amorphous Si3N4 with 4.3 NH2 and 4.3 NH per 100 Å² of surface, reaction N-H* + Mo(NtBu)2(NMe2)2 → N-Mo(NtBu)(NHtBu)(NMe2)2* (Mo(NtBu)2(NMe2)2 = bis(tert-butylimido)bis(dimethylamido)molybdenum), cell footprint 2.33 nm², gas pressure set to 10 Pa | transition-state theory on optB88-vdW//r2SCAN+rVV10 (remark: r2SCAN+rVV10 missed its lab check on sticking probabilities; a lower path may exist; its edge-sharing tetrahedra may be unusually reactive; one patch of a glass that a learned potential made; the product can fall back, so it assumes a further step that takes 1 s; the slab has a lower form; with estimated vibrations) | log10 of the net rate per site in s⁻¹, ignoring competing reactions (150 °C) -8.0 | log10 of the net rate per site in s⁻¹, ignoring competing reactions (250 °C) -9.8 | log10 of the net rate per site in s⁻¹, ignoring competing reactions (350 °C) -11.2 | log10 of the net rate per site in s⁻¹, ignoring competing reactions (450 °C) -12.1
amorphous SiO2 surface with an OH density of 4.1 nm⁻², reaction O-H* + Mo(C6H6)2 → O-Mo(C6H6)(C6H6·H)*, cell footprint 1.45 nm², gas pressure set to 10 Pa | transition-state theory on optB88-vdW//r2SCAN+rVV10 (remark: r2SCAN+rVV10 missed its lab check on sticking probabilities; a lower path may exist; a structure isn't fully relaxed; one patch of a glass that a learned potential made; the product can fall back, so it assumes a further step that takes 1 s; the slab has a lower form) | log10 of the net rate per site in s⁻¹, ignoring competing reactions (150 °C) 0.4 | log10 of the net rate per site in s⁻¹, ignoring competing reactions (250 °C) -2.0 | log10 of the net rate per site in s⁻¹, ignoring competing reactions (350 °C) -4.0 | log10 of the net rate per site in s⁻¹, ignoring competing reactions (450 °C) -5.3
bare Ru(0001), reaction [C2H5O]* + HfI4 → I* + [C2H5O]HfI3 at a full inhibitor layer of ethanol (bound by EtOH → C2H5O* + ½ H2; 5.7 per nm²), 1.57 nm² cell, gas at 10 Pa | transition-state theory on rev-vdW-DF2//r2SCAN+rVV10 (remark: not checked against measurements; a lower path may exist; from a constrained structure, not a true saddle; the separated products may be too high; the top may be a constrained point on the way into the layer; with estimated vibrations) | log10 of the net rate per site in s⁻¹, ignoring competing reactions (150 °C) -10.5 | log10 of the net rate per site in s⁻¹, ignoring competing reactions (250 °C) -8.7 | log10 of the net rate per site in s⁻¹, ignoring competing reactions (350 °C) -7.5
amorphous HfO2 surface with an OH density of 6.7 nm⁻², reaction HfCl4 → HfCl3* + Cl* at a full inhibitor layer of 2,2,6,6-tetramethyl-3,5-heptanedione (enol) (bound by Hthd + OH* → C11H19O2* + H2O; 1.7 per nm²), cell footprint 1.19 nm², gas pressure set to 10 Pa | transition-state theory on rev-vdW-DF2//r2SCAN+rVV10 (remark: not checked against measurements; from a constrained structure, not a true saddle; in the adsorbed product the ligand only bridges to the surface; one patch of a glass that a learned potential made; the product can fall back, so it assumes a further step that takes 1 s; the top may be a constrained point on the way into the layer; with estimated vibrations) | log10 of the net rate per site in s⁻¹, ignoring competing reactions (150 °C) -14.7 | log10 of the net rate per site in s⁻¹, ignoring competing reactions (250 °C) -12.1 | log10 of the net rate per site in s⁻¹, ignoring competing reactions (350 °C) -10.5
amorphous Al2O3 surface with an OH density of 7.2 nm⁻², reaction O-H* + AlMe2(OiPr) → O-AlMe2* + iPrOH (AlMe2(OiPr) = isopropoxodimethylaluminium) at a full inhibitor layer of aniline (bound by aniline + OH* → C6H6N* + H2O; 4.5 per nm²), less one molecule per cell,, cell footprint 1.11 nm², gas pressure set to 10 Pa | transition-state theory on HSE06-D3(BJ)//r2SCAN+rVV10 (remark: not checked against measurements; an unconfirmed saddle; one patch of a glass that a learned potential made; the slab has a lower form; with estimated vibrations) | log10 of the net rate per site in s⁻¹, ignoring competing reactions (150 °C) -4.3 | log10 of the net rate per site in s⁻¹, ignoring competing reactions (250 °C) -4.6 | log10 of the net rate per site in s⁻¹, ignoring competing reactions (350 °C) -4.8
pristine W(110), reaction Mo(CO)6 → Mo(CO)5* + CO* at a full inhibitor layer of butylphosphonic acid (bound by BuPO3H2 → PC4H10O3* + ½ H2; 5.4 per nm²), less one molecule per cell,, cell footprint 1.48 nm², gas pressure set to 10 Pa | transition-state theory on r2SCAN+rVV10 (remark: not checked against measurements; a higher saddle may lie on the way; from a constrained structure, not a true saddle; other bonds change too; the inhibitors move aside, over an unknown barrier; the reference layer relaxed to a lower form; with estimated vibrations) | log10 of the net rate per site in s⁻¹, ignoring competing reactions (150 °C) -23.6 | log10 of the net rate per site in s⁻¹, ignoring competing reactions (250 °C) -19.6 | log10 of the net rate per site in s⁻¹, ignoring competing reactions (350 °C) -16.8